First-principles data

We ran PBEsol on LiCa2PO (P4/mmm, #123) and found that its volume is 17 Å³/atom.